Computed values

1. (10-10) Ba2PdSn6 surface (space group P-3m1), 17.8 Å slab: HSE12s calculated bandgap energy 0.00 eV